Crystal; Symmetry; Theory; Mixing energy relative to CdHg3Se3Te and CdHg3S3Te in the R3m structure [meV/atom]
CdHg3Se2STe; Cm, #8; r²SCAN+SOC; 2.048